Relaxed structures from a DFT study of Sn on C's site next to a vacancy of C in C (Fd-3m)

They can include metastable forms and reference structures, such as a clean host or a free molecule. Learned potentials proposed many of the starting structures, and made any amorphous part.

A periodic cell (C214Sn, charge -2), relaxed in HSE06:
215
Lattice="0 0 10.6793 0 -10.6793 0 10.6793 0 0" pbc="T T T"
C 4.085 -6.755 0.298
C 0.441 -10.243 0.446
C 4.006 -10.233 0.441
C 7.566 -10.236 0.443
C 2.221 -8.463 0.441
C 5.791 -8.461 0.439
C 9.323 -8.477 0.442
C 0.4 -6.729 0.425
C 7.563 -6.675 0.441
C 5.793 -4.891 0.441
C 4.059 -3.07 0.425
C 7.573 -3.111 0.446
C 5.807 -1.314 0.442
C 9.347 -4.9 0.45
C 0.456 -3.125 0.479
C 2.23 -1.338 0.45
C 9.344 -1.334 0.452
Sn 2.67 -5.34 0.89
C 10.212 -9.366 1.338
C 3.109 -9.341 1.329
C 6.675 -9.345 1.328
C 4.884 -7.554 1.3
C 8.446 -7.568 1.333
C 6.672 -5.779 1.329
C 10.226 -5.789 1.339
C 8.456 -4.004 1.338
C 3.119 -2.216 1.339
C 6.696 -2.203 1.338
C 10.228 -2.219 1.341
C 1.334 -0.446 1.338
C 4.898 -0.436 1.333
C 8.453 -0.443 1.337
C 1.28 -7.609 1.355
C 4.94 -3.95 1.355
C 1.254 -3.924 1.482
C 2.221 -10.233 2.225
C 5.781 -10.224 2.221
C 9.332 -10.241 2.227
C 0.409 -8.488 2.224
C 7.554 -8.451 2.221
C 3.987 -8.434 2.207
C 5.765 -6.657 2.207
C 9.335 -6.677 2.227
C 7.563 -4.891 2.225
C 5.818 -3.079 2.224
C 9.337 -3.111 2.236
C 0.442 -1.328 2.236
C 4.007 -1.326 2.227
C 7.571 -1.323 2.227
C 2.078 -6.755 2.305
C 0.4 -4.875 2.279
C 4.085 -4.748 2.305
C 2.205 -3.07 2.279
C 1.324 -9.352 3.118
C 4.884 -9.329 3.104
C 8.445 -9.343 3.114
C 3.08 -7.554 3.104
C 6.659 -7.554 3.104
C 10.217 -7.571 3.121
C 8.446 -5.783 3.118
C 4.884 -5.75 3.104
C 6.682 -3.994 3.118
C 4.901 -2.207 3.121
C 8.453 -2.219 3.12
C 3.113 -0.436 3.118
C 6.673 -0.435 3.114
C 10.228 -0.443 3.12
C 1.28 -5.805 3.159
C 3.135 -3.95 3.159
C 10.201 -4.006 3.15
C 1.336 -2.191 3.15
C 0.439 -10.236 4.011
C 4.002 -10.224 4.001
C 7.56 -10.229 4.004
C 2.219 -8.461 4.011
C 9.332 -8.456 4.006
C 5.775 -8.444 3.994
C 0.409 -6.674 4.038
C 3.987 -6.657 3.984
C 7.554 -6.671 4.001
C 2.221 -4.891 4.013
C 5.791 -4.889 4.011
C 9.323 -4.892 4.027
C 0.438 -3.108 4.022
C 4.004 -3.079 4.038
C 7.566 -3.109 4.011
C 2.222 -1.314 4.027
C 5.786 -1.323 4.006
C 9.343 -1.334 4.011
C 3.108 -9.345 4.895
C 6.669 -9.338 4.888
C 10.228 -9.346 4.896
C 1.324 -7.568 4.902
C 4.884 -7.554 4.879
C 8.445 -7.564 4.893
C 3.109 -5.779 4.891
C 6.675 -5.777 4.895
C 10.212 -5.788 4.916
C 1.333 -4.002 4.904
C 4.898 -3.994 4.902
C 8.448 -4.003 4.907
C 3.118 -2.203 4.916
C 6.676 -2.219 4.896
C 10.233 -2.223 4.907
C 1.333 -0.439 4.907
C 4.894 -0.435 4.893
C 8.452 -0.443 4.896
C 2.223 -10.236 5.786
C 5.784 -10.229 5.779
C 9.343 -10.236 5.787
C 0.439 -8.461 5.786
C 4.002 -8.451 5.774
C 7.56 -8.454 5.779
C 2.221 -6.675 5.783
C 5.781 -6.671 5.774
C 9.332 -6.677 5.791
C 0.441 -4.896 5.793
C 4.006 -4.891 5.783
C 7.566 -4.893 5.786
C 2.226 -3.111 5.793
C 5.791 -3.109 5.786
C 9.346 -3.115 5.794
C 0.445 -1.337 5.794
C 4.007 -1.323 5.791
C 7.567 -1.333 5.787
C 1.333 -9.356 6.668
C 4.894 -9.343 6.664
C 8.452 -9.346 6.672
C 3.113 -7.568 6.666
C 6.673 -7.564 6.664
C 10.228 -7.57 6.673
C 1.334 -5.788 6.676
C 4.898 -5.783 6.666
C 8.453 -5.787 6.673
C 3.118 -4.004 6.676
C 6.687 -4.003 6.668
C 10.238 -4.008 6.685
C 1.338 -2.229 6.685
C 4.9 -2.219 6.673
C 8.459 -2.225 6.679
C 3.117 -0.443 6.673
C 6.676 -0.443 6.672
C 10.235 -0.45 6.679
C 2.222 -8.477 7.543
C 5.807 -4.892 7.543
C 0.445 -10.244 7.566
C 4.007 -10.241 7.552
C 7.567 -10.236 7.563
C 5.786 -8.456 7.552
C 9.343 -8.461 7.563
C 0.442 -6.686 7.557
C 4.007 -6.677 7.555
C 7.571 -6.677 7.552
C 2.23 -4.9 7.567
C 9.344 -4.902 7.564
C 0.456 -3.125 7.58
C 4.016 -3.111 7.557
C 7.574 -3.115 7.566
C 2.232 -1.334 7.564
C 5.791 -1.334 7.563
C 9.35 -1.341 7.57
C 3.118 -9.366 8.432
C 6.676 -9.346 8.448
C 1.336 -7.6 8.421
C 4.901 -7.571 8.436
C 8.453 -7.57 8.448
C 3.119 -5.789 8.446
C 6.696 -5.788 8.432
C 10.228 -5.791 8.448
C 4.931 -4.006 8.421
C 3.121 -2.219 8.448
C 4.9 -0.443 8.448
C 10.233 -9.357 8.453
C 1.352 -4.022 8.474
C 8.465 -4.008 8.458
C 6.687 -2.223 8.453
C 10.244 -2.235 8.464
C 1.338 -0.455 8.458
C 8.459 -0.45 8.455
C 2.226 -10.243 9.34
C 5.791 -10.236 9.339
C 9.346 -10.244 9.344
C 0.438 -8.472 9.338
C 4.004 -8.488 9.308
C 7.566 -8.461 9.339
C 2.205 -6.729 9.299
C 5.818 -6.674 9.308
C 9.337 -6.686 9.341
C 4.059 -4.875 9.299
C 7.573 -4.896 9.34
C 5.802 -3.108 9.338
C 4.016 -1.328 9.341
C 7.574 -1.337 9.344
C 0.456 -4.929 9.355
C 2.26 -3.126 9.355
C 9.36 -3.125 9.355
C 0.456 -1.351 9.355
C 1.333 -9.353 10.232
C 4.898 -9.352 10.223
C 8.448 -9.356 10.232
C 3.135 -7.609 10.179
C 6.682 -7.568 10.223
C 10.201 -7.6 10.235
C 1.254 -5.932 10.154
C 4.94 -5.804 10.179
C 8.456 -5.788 10.233
C 6.684 -4.002 10.232
C 3.262 -3.924 10.154
C 4.931 -2.191 10.235
C 8.465 -2.229 10.237
C 10.238 -0.455 10.237
C 3.118 -0.446 10.233
C 6.687 -0.439 10.232
C 10.254 -4.022 10.251
C 1.352 -2.245 10.251

A periodic cell (C214Sn, charge -1, net moment 1 μB), relaxed in HSE06:
215
Lattice="0 0 10.6793 0 -10.6793 0 10.6793 0 0" pbc="T T T"
C 0.442 -10.242 0.434
C 4.009 -10.246 0.44
C 7.572 -10.246 0.442
C 2.214 -8.503 0.39
C 5.819 -8.491 0.443
C 9.338 -8.458 0.435
C 4.082 -6.819 0.366
C 0.405 -6.687 0.396
C 7.564 -6.678 0.443
C 9.336 -4.892 0.443
C 2.08 -4.803 0.369
C 0.41 -3.081 0.444
C 7.555 -3.119 0.448
C 2.221 -1.336 0.443
C 5.782 -1.344 0.447
C 9.333 -1.33 0.443
C 5.766 -4.912 0.46
C 3.989 -3.129 0.46
C 1.26 -7.656 1.19
C 3.121 -9.359 1.328
C 6.696 -9.366 1.331
C 10.229 -9.351 1.327
C 4.942 -7.621 1.312
C 8.456 -7.565 1.332
C 6.672 -5.79 1.339
C 10.226 -5.778 1.334
C 1.281 -3.957 1.325
C 8.446 -4.001 1.337
C 3.11 -2.225 1.34
C 6.674 -2.225 1.34
C 10.213 -2.205 1.333
C 4.899 -0.454 1.335
C 1.334 -0.444 1.331
C 8.454 -0.447 1.333
C 4.884 -4.012 1.362
Sn 2.67 -6.23 1.78
C 5.806 -10.254 2.226
C 2.23 -10.235 2.219
C 9.345 -10.234 2.219
C 4.059 -8.502 2.235
C 7.573 -8.458 2.223
C 0.456 -8.447 2.197
C 5.793 -6.682 2.226
C 9.347 -6.669 2.22
C 7.563 -4.894 2.228
C 0.398 -4.838 2.247
C 2.219 -3.1 2.231
C 5.79 -3.108 2.232
C 9.323 -3.093 2.228
C 0.44 -1.326 2.224
C 4.006 -1.335 2.228
C 7.565 -1.333 2.227
C 4.079 -4.803 2.369
C 4.929 -9.378 3.115
C 1.35 -9.33 3.099
C 8.464 -9.34 3.112
C 6.683 -7.567 3.116
C 10.253 -7.547 3.099
C 8.455 -5.781 3.116
C 6.681 -4.001 3.124
C 10.2 -3.968 3.116
C 1.33 -2.213 3.119
C 4.898 -2.217 3.125
C 8.447 -2.213 3.117
C 6.686 -0.45 3.117
C 3.118 -0.444 3.116
C 10.237 -0.435 3.112
C 3.259 -7.656 3.19
C 4.934 -5.772 3.163
C 1.258 -5.64 3.193
C 3.126 -3.956 3.169
C 0.454 -10.221 3.996
C 4.016 -10.242 4.008
C 7.574 -10.232 4.004
C 5.801 -8.461 4.01
C 2.252 -8.447 3.994
C 9.359 -8.445 3.995
C 4.053 -6.686 4.044
C 7.572 -6.673 4.007
C 0.454 -6.641 3.996
C 5.814 -4.893 4.036
C 9.336 -4.883 4.009
C 0.437 -3.096 4.013
C 4.005 -3.081 4.04
C 7.565 -3.108 4.01
C 2.226 -1.326 4.009
C 5.791 -1.333 4.01
C 9.345 -1.325 4.005
C 2.202 -4.838 4.052
C 3.122 -9.351 4.9
C 6.686 -9.346 4.896
C 10.243 -9.335 4.885
C 4.926 -7.566 4.924
C 8.464 -7.561 4.891
C 1.35 -7.547 4.876
C 3.116 -5.777 4.903
C 6.693 -5.783 4.913
C 10.228 -5.778 4.901
C 1.333 -3.967 4.929
C 4.9 -3.998 4.911
C 8.452 -3.999 4.901
C 3.116 -2.204 4.916
C 6.676 -2.223 4.901
C 10.231 -2.212 4.898
C 1.337 -0.435 4.892
C 4.9 -0.447 4.901
C 8.459 -0.44 4.894
C 2.23 -10.234 5.784
C 5.791 -10.236 5.785
C 9.35 -10.229 5.779
C 4.015 -8.458 5.791
C 7.574 -8.454 5.782
C 0.454 -8.445 5.77
C 2.229 -6.669 5.782
C 5.803 -6.676 5.802
C 9.344 -6.668 5.785
C 0.441 -4.883 5.793
C 4.007 -4.892 5.793
C 7.569 -4.892 5.795
C 2.221 -3.093 5.806
C 5.786 -3.113 5.796
C 9.342 -3.109 5.787
C 0.444 -1.325 5.784
C 4.007 -1.329 5.796
C 7.566 -1.333 5.786
C 4.901 -9.351 6.675
C 1.338 -9.341 6.665
C 8.459 -9.344 6.67
C 3.118 -7.565 6.673
C 6.686 -7.567 6.679
C 10.238 -7.561 6.665
C 1.334 -5.781 6.673
C 4.898 -5.786 6.682
C 8.453 -5.783 6.676
C 3.113 -4.001 6.683
C 6.673 -4.005 6.684
C 10.228 -3.999 6.677
C 1.332 -2.213 6.682
C 4.895 -2.227 6.684
C 8.452 -2.223 6.677
C 3.117 -0.447 6.675
C 6.677 -0.447 6.676
C 10.234 -0.44 6.67
C 0.445 -10.232 7.555
C 4.007 -10.246 7.557
C 7.567 -10.236 7.562
C 2.227 -8.459 7.555
C 5.791 -8.46 7.561
C 9.346 -8.454 7.555
C 0.442 -6.673 7.556
C 4.006 -6.678 7.565
C 7.566 -6.676 7.563
C 2.222 -4.894 7.566
C 5.781 -4.898 7.574
C 9.333 -4.892 7.56
C 0.439 -3.108 7.563
C 4.002 -3.119 7.574
C 7.56 -3.115 7.569
C 2.223 -1.333 7.563
C 5.785 -1.34 7.568
C 9.342 -1.333 7.562
C 3.119 -9.367 8.432
C 10.233 -9.346 8.443
C 1.333 -7.568 8.445
C 4.899 -7.576 8.446
C 8.45 -7.567 8.443
C 10.216 -5.783 8.436
C 1.325 -4.002 8.448
C 1.333 -0.451 8.443
C 6.677 -9.351 8.452
C 3.11 -5.79 8.457
C 6.675 -5.792 8.454
C 4.885 -4.015 8.469
C 8.445 -4.005 8.456
C 3.109 -2.225 8.454
C 6.669 -2.231 8.459
C 10.228 -2.224 8.453
C 4.895 -0.455 8.455
C 8.453 -0.447 8.452
C 2.223 -10.255 9.323
C 5.788 -10.247 9.341
C 9.343 -10.236 9.338
C 0.44 -8.461 9.328
C 4.007 -8.492 9.309
C 7.567 -8.46 9.338
C 2.224 -6.682 9.335
C 5.791 -6.682 9.337
C 9.326 -6.677 9.325
C 0.414 -4.893 9.314
C 7.555 -4.898 9.348
C 2.217 -3.108 9.339
C 9.333 -3.113 9.343
C 0.439 -1.333 9.338
C 4.002 -1.344 9.347
C 7.56 -1.34 9.344
C 3.99 -4.912 9.363
C 5.776 -3.124 9.353
C 1.334 -9.378 10.199
C 4.903 -9.363 10.226
C 8.454 -9.351 10.228
C 3.137 -7.621 10.187
C 6.683 -7.576 10.23
C 10.205 -7.566 10.203
C 1.286 -5.773 10.194
C 4.886 -5.819 10.243
C 8.447 -5.786 10.231
C 3.088 -4.012 10.245
C 6.66 -4.015 10.244
C 10.218 -3.998 10.229
C 1.324 -2.217 10.231
C 4.886 -2.238 10.243
C 8.445 -2.227 10.234
C 3.114 -0.454 10.229
C 6.674 -0.455 10.234
C 10.228 -0.447 10.228

A periodic cell (C214Sn, net moment 2 μB), relaxed in HSE06:
215
Lattice="0 0 10.6793 0 -10.6793 0 10.6793 0 0" pbc="T T T"
C 4.089 -6.758 0.301
C 0.441 -10.243 0.446
C 4.006 -10.234 0.441
C 7.566 -10.236 0.443
C 2.219 -8.467 0.439
C 5.791 -8.461 0.436
C 9.326 -8.474 0.443
C 0.4 -6.726 0.435
C 7.564 -6.676 0.441
C 5.798 -4.889 0.439
C 9.345 -4.899 0.449
C 4.056 -3.07 0.435
C 7.573 -3.111 0.446
C 2.23 -1.335 0.449
C 5.804 -1.316 0.443
C 9.345 -1.335 0.45
C 0.453 -3.123 0.47
Sn 2.67 -5.34 0.89
C 10.215 -9.363 1.336
C 3.11 -9.344 1.33
C 6.674 -9.344 1.33
C 1.283 -7.609 1.345
C 4.887 -7.557 1.31
C 8.446 -7.569 1.334
C 6.674 -5.78 1.33
C 10.221 -5.79 1.34
C 4.94 -3.953 1.345
C 8.455 -4.003 1.338
C 3.12 -2.212 1.34
C 6.693 -2.205 1.336
C 10.228 -2.218 1.344
C 1.334 -0.446 1.338
C 4.899 -0.437 1.334
C 8.453 -0.444 1.337
C 1.251 -3.921 1.478
C 2.221 -10.234 2.226
C 5.782 -10.225 2.222
C 9.334 -10.24 2.227
C 0.412 -8.487 2.228
C 7.555 -8.452 2.222
C 3.99 -8.44 2.209
C 5.77 -6.659 2.209
C 9.334 -6.678 2.229
C 7.564 -4.891 2.226
C 5.817 -3.082 2.228
C 9.337 -3.111 2.235
C 0.441 -1.327 2.235
C 4.009 -1.324 2.229
C 7.57 -1.324 2.227
C 2.082 -6.758 2.308
C 0.4 -4.885 2.276
C 4.089 -4.751 2.308
C 2.215 -3.07 2.276
C 1.325 -9.352 3.118
C 4.887 -9.331 3.106
C 8.445 -9.343 3.115
C 3.09 -7.557 3.107
C 6.662 -7.556 3.106
C 10.218 -7.572 3.122
C 4.887 -5.76 3.107
C 8.446 -5.784 3.119
C 6.682 -3.995 3.118
C 10.202 -4.001 3.148
C 1.331 -2.193 3.148
C 4.902 -2.208 3.122
C 8.452 -2.218 3.12
C 3.114 -0.437 3.119
C 6.673 -0.436 3.115
C 10.228 -0.443 3.12
C 1.283 -5.794 3.159
C 3.125 -3.953 3.159
C 0.439 -10.237 4.011
C 4.002 -10.225 4.002
C 7.56 -10.23 4.005
C 2.216 -8.461 4.011
C 9.333 -8.457 4.007
C 5.776 -8.446 3.996
C 0.412 -6.678 4.037
C 3.99 -6.659 3.99
C 7.555 -6.672 4.002
C 2.219 -4.889 4.017
C 5.791 -4.886 4.011
C 9.326 -4.893 4.024
C 0.438 -3.108 4.021
C 4.009 -3.082 4.037
C 7.567 -3.109 4.011
C 2.223 -1.316 4.024
C 5.787 -1.323 4.007
C 9.343 -1.333 4.011
C 3.11 -9.344 4.894
C 6.67 -9.339 4.89
C 10.228 -9.346 4.896
C 1.325 -7.568 4.902
C 4.887 -7.556 4.881
C 8.445 -7.565 4.893
C 3.11 -5.78 4.894
C 6.674 -5.78 4.894
C 10.215 -5.786 4.913
C 1.331 -4.001 4.905
C 4.898 -3.995 4.902
C 8.449 -4.002 4.905
C 3.116 -2.205 4.913
C 6.676 -2.219 4.896
C 10.232 -2.222 4.906
C 1.332 -0.44 4.905
C 4.895 -0.436 4.893
C 8.452 -0.443 4.896
C 2.223 -10.236 5.786
C 5.785 -10.23 5.78
C 9.342 -10.237 5.787
C 0.439 -8.461 5.787
C 4.002 -8.452 5.775
C 7.56 -8.455 5.78
C 2.221 -6.676 5.784
C 5.782 -6.672 5.775
C 9.334 -6.677 5.79
C 0.441 -4.896 5.793
C 4.006 -4.891 5.784
C 7.566 -4.893 5.786
C 2.226 -3.111 5.793
C 5.791 -3.109 5.787
C 9.346 -3.115 5.793
C 0.445 -1.336 5.793
C 4.007 -1.324 5.79
C 7.567 -1.333 5.787
C 1.332 -9.355 6.669
C 4.895 -9.343 6.665
C 8.452 -9.346 6.672
C 3.114 -7.569 6.666
C 6.673 -7.565 6.665
C 10.228 -7.57 6.672
C 1.334 -5.788 6.675
C 4.899 -5.784 6.666
C 8.453 -5.787 6.673
C 3.118 -4.003 6.675
C 6.685 -4.002 6.669
C 10.237 -4.007 6.683
C 1.337 -2.228 6.683
C 4.901 -2.218 6.672
C 8.459 -2.225 6.679
C 3.117 -0.444 6.673
C 6.677 -0.443 6.672
C 10.234 -0.449 6.679
C 2.223 -8.474 7.545
C 5.804 -4.893 7.545
C 0.445 -10.243 7.565
C 4.007 -10.24 7.553
C 7.567 -10.237 7.562
C 5.787 -8.457 7.553
C 9.343 -8.461 7.563
C 0.441 -6.685 7.557
C 4.009 -6.678 7.554
C 7.57 -6.677 7.553
C 2.23 -4.899 7.564
C 9.345 -4.9 7.564
C 0.453 -3.123 7.577
C 4.015 -3.111 7.557
C 7.574 -3.115 7.565
C 2.23 -1.335 7.564
C 5.791 -1.333 7.563
C 9.349 -1.34 7.569
C 3.116 -9.363 8.435
C 6.676 -9.346 8.448
C 1.331 -7.598 8.422
C 4.902 -7.572 8.437
C 8.452 -7.57 8.448
C 3.12 -5.79 8.441
C 6.693 -5.786 8.435
C 10.228 -5.794 8.448
C 4.928 -4.001 8.422
C 3.124 -2.218 8.448
C 4.901 -0.443 8.448
C 10.232 -9.356 8.452
C 1.35 -4.02 8.468
C 8.464 -4.007 8.457
C 6.686 -2.222 8.452
C 10.243 -2.233 8.463
C 1.337 -0.454 8.457
C 8.459 -0.449 8.454
C 2.226 -10.243 9.34
C 5.791 -10.237 9.338
C 9.346 -10.243 9.344
C 0.438 -8.471 9.337
C 4.009 -8.487 9.311
C 7.567 -8.461 9.338
C 2.215 -6.726 9.299
C 5.817 -6.678 9.311
C 9.337 -6.685 9.34
C 4.056 -4.885 9.299
C 7.573 -4.896 9.34
C 5.801 -3.108 9.337
C 4.015 -1.327 9.34
C 7.574 -1.336 9.344
C 0.453 -4.919 9.352
C 2.25 -3.123 9.352
C 9.357 -3.123 9.352
C 0.453 -1.348 9.352
C 1.331 -9.355 10.23
C 4.898 -9.352 10.224
C 8.449 -9.355 10.232
C 3.125 -7.609 10.183
C 6.682 -7.568 10.224
C 10.202 -7.598 10.23
C 1.251 -5.928 10.15
C 4.94 -5.794 10.183
C 8.455 -5.788 10.233
C 6.685 -4.001 10.23
C 10.249 -4.02 10.249
C 3.258 -3.921 10.15
C 1.35 -2.239 10.249
C 4.928 -2.193 10.23
C 8.464 -2.228 10.237
C 10.237 -0.454 10.237
C 3.118 -0.446 10.233
C 6.685 -0.44 10.232

A periodic cell (C214Sn, charge +1, net moment 1 μB), relaxed in HSE06:
215
Lattice="0 0 10.6793 0 -10.6793 0 10.6793 0 0" pbc="T T T"
C 4.087 -6.77 0.301
C 0.44 -10.243 0.445
C 4.006 -10.235 0.441
C 7.565 -10.236 0.441
C 2.218 -8.473 0.438
C 5.791 -8.463 0.431
C 9.325 -8.474 0.442
C 0.398 -6.727 0.432
C 7.564 -6.676 0.441
C 5.798 -4.887 0.442
C 9.344 -4.899 0.448
C 4.054 -3.07 0.441
C 7.573 -3.11 0.445
C 2.23 -1.333 0.449
C 5.803 -1.317 0.444
C 9.345 -1.336 0.447
C 0.456 -3.124 0.463
Sn 2.67 -5.34 0.889
C 10.216 -9.362 1.334
C 3.11 -9.346 1.329
C 6.673 -9.344 1.331
C 1.286 -7.609 1.337
C 4.884 -7.555 1.315
C 8.446 -7.569 1.333
C 6.675 -5.78 1.33
C 10.221 -5.792 1.336
C 4.941 -3.952 1.346
C 8.455 -4.004 1.337
C 3.121 -2.206 1.34
C 6.694 -2.205 1.336
C 10.228 -2.217 1.347
C 1.333 -0.444 1.337
C 4.899 -0.436 1.333
C 8.454 -0.443 1.337
C 1.252 -3.909 1.477
C 2.221 -10.235 2.226
C 5.782 -10.226 2.222
C 9.334 -10.239 2.227
C 0.412 -8.488 2.231
C 7.556 -8.451 2.222
C 3.99 -8.445 2.21
C 5.772 -6.658 2.21
C 9.334 -6.679 2.227
C 7.565 -4.891 2.226
C 5.818 -3.08 2.23
C 9.338 -3.111 2.233
C 0.441 -1.327 2.234
C 4.01 -1.323 2.229
C 7.57 -1.324 2.227
C 2.082 -6.77 2.305
C 0.407 -4.893 2.268
C 4.091 -4.753 2.309
C 2.223 -3.071 2.272
C 1.325 -9.353 3.117
C 4.888 -9.333 3.107
C 8.446 -9.343 3.114
C 3.095 -7.556 3.103
C 6.662 -7.557 3.106
C 10.219 -7.572 3.12
C 4.889 -5.76 3.108
C 8.447 -5.784 3.117
C 6.683 -3.994 3.118
C 10.205 -3.997 3.144
C 1.328 -2.192 3.147
C 4.903 -2.207 3.122
C 8.452 -2.218 3.12
C 3.114 -0.436 3.118
C 6.674 -0.436 3.115
C 10.227 -0.442 3.12
C 1.29 -5.787 3.153
C 3.126 -3.953 3.16
C 0.439 -10.237 4.011
C 4.003 -10.226 4.002
C 7.561 -10.23 4.004
C 2.213 -8.463 4.01
C 9.333 -8.458 4.007
C 5.777 -8.446 3.996
C 0.415 -6.682 4.033
C 3.991 -6.658 3.991
C 7.556 -6.672 4.001
C 2.222 -4.887 4.017
C 5.793 -4.884 4.012
C 9.329 -4.895 4.02
C 0.439 -3.108 4.019
C 4.011 -3.081 4.037
C 7.568 -3.109 4.011
C 2.225 -1.317 4.022
C 5.788 -1.323 4.008
C 9.343 -1.333 4.01
C 3.111 -9.344 4.893
C 6.67 -9.339 4.889
C 10.228 -9.346 4.895
C 1.326 -7.568 4.901
C 4.887 -7.557 4.881
C 8.446 -7.565 4.892
C 3.111 -5.78 4.894
C 6.675 -5.78 4.894
C 10.218 -5.785 4.909
C 1.332 -4 4.904
C 4.899 -3.994 4.902
C 8.451 -4.001 4.904
C 3.117 -2.205 4.913
C 6.677 -2.218 4.896
C 10.231 -2.222 4.905
C 1.332 -0.441 4.904
C 4.896 -0.436 4.893
C 8.452 -0.443 4.896
C 2.222 -10.236 5.784
C 5.785 -10.23 5.78
C 9.342 -10.237 5.786
C 0.439 -8.462 5.786
C 4.002 -8.451 5.775
C 7.56 -8.455 5.78
C 2.222 -6.676 5.783
C 5.782 -6.672 5.775
C 9.334 -6.678 5.787
C 0.442 -4.895 5.791
C 4.006 -4.891 5.784
C 7.566 -4.893 5.785
C 2.226 -3.11 5.792
C 5.791 -3.109 5.787
C 9.346 -3.115 5.792
C 0.445 -1.336 5.792
C 4.008 -1.324 5.789
C 7.567 -1.333 5.786
C 1.332 -9.355 6.668
C 4.895 -9.343 6.665
C 8.452 -9.346 6.671
C 3.113 -7.569 6.665
C 6.673 -7.565 6.665
C 10.227 -7.57 6.67
C 1.333 -5.788 6.674
C 4.898 -5.784 6.666
C 8.453 -5.786 6.672
C 3.118 -4.004 6.674
C 6.685 -4.001 6.67
C 10.237 -4.007 6.682
C 1.337 -2.228 6.682
C 4.901 -2.218 6.672
C 8.459 -2.225 6.678
C 3.117 -0.443 6.673
C 6.677 -0.442 6.672
C 10.234 -0.449 6.677
C 2.223 -8.474 7.545
C 5.801 -4.894 7.548
C 0.444 -10.244 7.564
C 4.008 -10.239 7.553
C 7.567 -10.237 7.561
C 5.787 -8.457 7.552
C 9.342 -8.461 7.561
C 0.44 -6.685 7.555
C 4.008 -6.679 7.553
C 7.568 -6.678 7.554
C 2.229 -4.899 7.563
C 9.344 -4.9 7.563
C 0.453 -3.122 7.576
C 4.014 -3.111 7.557
C 7.573 -3.115 7.565
C 2.228 -1.335 7.565
C 5.791 -1.333 7.562
C 9.349 -1.34 7.568
C 3.115 -9.362 8.435
C 10.231 -9.357 8.45
C 6.676 -9.346 8.447
C 1.329 -7.599 8.421
C 4.9 -7.571 8.438
C 8.451 -7.57 8.447
C 3.117 -5.792 8.44
C 6.69 -5.784 8.437
C 10.226 -5.795 8.446
C 4.924 -3.997 8.424
C 3.127 -2.217 8.447
C 4.901 -0.442 8.447
C 1.349 -4.021 8.467
C 8.463 -4.007 8.456
C 6.686 -2.222 8.451
C 10.242 -2.233 8.461
C 1.337 -0.453 8.456
C 8.458 -0.449 8.453
C 2.225 -10.243 9.339
C 5.792 -10.237 9.337
C 9.345 -10.244 9.342
C 0.437 -8.472 9.335
C 4.012 -8.487 9.311
C 7.566 -8.462 9.337
C 2.213 -6.726 9.297
C 5.814 -6.683 9.314
C 9.336 -6.685 9.339
C 0.451 -4.92 9.349
C 4.049 -4.892 9.305
C 7.572 -4.895 9.34
C 5.8 -3.108 9.338
C 4.015 -1.327 9.34
C 7.573 -1.336 9.343
C 2.245 -3.123 9.354
C 9.357 -3.122 9.351
C 0.452 -1.346 9.35
C 1.248 -5.926 10.148
C 1.329 -9.356 10.228
C 4.898 -9.352 10.224
C 8.449 -9.356 10.23
C 3.117 -7.608 10.185
C 6.681 -7.568 10.224
C 10.201 -7.599 10.227
C 4.933 -5.786 10.189
C 8.454 -5.788 10.232
C 6.685 -4 10.23
C 10.247 -4.021 10.247
C 3.258 -3.909 10.152
C 1.35 -2.234 10.248
C 4.928 -2.192 10.227
C 8.463 -2.228 10.236
C 10.237 -0.453 10.235
C 3.118 -0.444 10.232
C 6.685 -0.44 10.23
